DFT results

crystal  case  method  remark  stable charge state at the a-La₂O₃ VBM [e]  stable charge state at the CBM of amorphous La₂O₃ [e]
a-La₂O₃/a-SiO₂ interface with a nearby oxygen vacancy  5.8 Å into the amorphous SiO2 from interface 2, at a site bonded to 2 Si  DFT-HSE06  one site in one model; shallow levels aren't counted; includes a wider rearrangement of the stack  2  0.00